First-principles data

Compound & Symmetry & Functional & Remark & ΔHf [eV atom⁻¹] \\
\hline
Ag3Cu3Sn2 & Pm & PBEsol & - & 0.01 \\
InGa5P6 & Cm & MACE-MPA-0+D3(BJ) (machine-learned potential) & - & -0.35 \\
Ag2AuSn & F-43m & rSCAN & doubtful: it includes the strain energy of another functional's geometry & 0.01 \\
orthorhombic CrVO4 & Cmcm & LDA & doubtful: it includes the strain energy of another functional's geometry & -2.43 \\